{"formula": "Ru self-diffusion along the coincidence interface of Ru(0001) with N-terminated TiN(111)", "case": "16:13 supercell match, relative rotation 13.9°, with the strain (0.3% and 0.3%) applied to TiN", "xc": "RPBE", "remark": "the same calculation in r2SCAN missed its lab check; an idealized interface", "migration barrier of the Ru vacancy (along [2-1-10]) [eV]": 2.01, "migration barrier of the Ru vacancy (along [01-10]) [eV]": 2.01, "migration barrier of the Ru self-interstitial (along [2-1-10]) [eV]": 1.40, "migration barrier of the Ru self-interstitial (along [01-10]) [eV]": 1.40}